Calculated properties

the hexagonal manganese monoxide(21$\bar{3}$0) surface (P6$_3$/mmc) was studied in r2SCAN+U (remark: perhaps lowered by a distortion), where its surface energy per unit area equals 1.05 J/m^2.
trigonal intermetallic NdAlBi$_2$ (P3) was studied in r2SCAN+rVV10 (remark: 4f moments left out), where its net magnetic moment μ equals 0.00 μB per atom.
monoclinic MnRuSi$_2$ (manganese ruthenium silicide) (P2$_1$) was studied in r2SCAN, where its E$_{form}$ equals -0.50 eV per atom.
Within r2SCAN+U, SnV7(BO3)8 (R-3) is found to have a G of 93 GPa and a modulus of elasticity in tension of 241 GPa.
AuGeNbO5 (P3) was studied in r2SCAN, where its ρ$_{calc}$ equals 7.70 g/cm3, its E$_{compound}$ − E$_{competing}$ phases equals 180 meV/atom and its cohesive energy (E$_{coh}$) equals 5.27 eV per atom.
cubic intermetallic Ni$_2$Pt$_3$ (P4$_1$32) was studied in r2SCAN, where its E$_{form}$ equals -0.04 eV per atom.
orthorhombic intermetallic TiAu$_2$ (Immm) was studied in r2SCAN, where its net magnetic moment μ equals 0.00 μB per atom.
monoclinic AgAsSe$_3$ (P2$_1$/c) was studied in r2SCAN+rVV10, where its E$_{form}$ equals -0.08 eV per atom.
Within r2SCAN+rVV10, tetragonal Pb$_5$O$_4$ (lead oxide) (P4/n) is found to have a calculated E$_g$ of 0.00 eV.
Li4O(O2) (C2/m) was studied in r2SCAN, where its calculated E$_g$ equals 4.13 eV.
monoclinic AuHf$_2$O$_5$ (gold hafnium oxide) (P2$_1$/c) was studied in r2SCAN+U, where its ρ$_{calc}$ equals 9.79 g/cm3.
monoclinic AlTiS$_3$ (aluminum titanium sulfide) (Cm) was studied in r2SCAN+rVV10, where its average volume per atom equals 18.0 A^3/atom.
Within HSE06, CsMgCl3·6H2O (C2/c) is found to have a calculated smallest direct gap of 6.40 eV.
orthorhombic PbAu$_2$O$_5$ (lead gold oxide) (Cmcm) was studied in r2SCAN+rVV10, where its average volume per atom equals 13.7 A^3/atom.
Within r2SCAN+rVV10, triclinic BiAuO(SO$_4$) (P$\bar{1}$) is found to have a net magnetic moment μ of 0.00 μB per atom.
Within r2SCAN+DMFT at 600 K with a fixed double counting, tetragonal intermetallic NiPd$_2$Zn (P4/mmm) (double counting: fixed, bands: r2scan, kelvin: 600) is found to have a DMFT magnetic-ion character of the band-edge states (lesser of the two edge values, 0 if there is no gap or a broad band defines it) of 0.00 %.
Mn2Be14Al3 (P-6m2) was studied in r2SCAN, where its largest atomic magnetic moment equals 1.60 Bohr magnetons, its volume magnetization μ$_{0M}$ equals 0.00 T, its magnitude of the spin polarisation of the Fermi-level density of states equals 0.00 % and its energy of the lowest non-ferromagnetic order relative to the ferromagnetic state equals -52.6 meV per magnetic atom.
Within r2SCAN, CsAuGeS4 (P42/mnm) is found to have a bulk modulus B$_0$ of 13 GPa.
orthorhombic LaBiZnO$_4$ (lanthanum bismuth zinc oxide) (P2$_1$2$_1$2$_1$) was studied in r2SCAN+rVV10, where its ρ$_{calc}$ equals 7.05 g/cm3, its E$_{compound}$ − E$_{competing}$ phases equals 93 meV/atom and its cohesive energy (E$_{coh}$) equals 5.07 eV per atom.
tetragonal SrAl$_3$B (strontium aluminum boride) (P4mm) was studied in r2SCAN, where its E$_{compound}$ − E$_{competing}$ phases equals 24 meV/atom and its N(E$_F$) equals 0.21 per eV per atom.
Within r2SCAN, monoclinic Li$_6$O$_2$(O$_2$) (P2/m) is found to have an E$_{form}$ of -1.78 eV per atom.
trigonal Li$_2$Mn$_3$GeO$_6$ (P$\bar{3}$1m) was studied in r2SCAN+U, where its ρ$_{calc}$ equals 4.56 g/cm3 and its E$_{compound}$ − E$_{competing}$ phases equals 126 meV/atom.
Fe2O(SO4)2·8H2O (P-1) was studied in r2SCAN+U+rVV10, where its bulk modulus B$_0$ equals 18 GPa.
Within r2SCAN+rVV10, orthorhombic Mn3AgAsTe2 (No. 44) is found to have a bulk modulus B$_0$ of 28 GPa.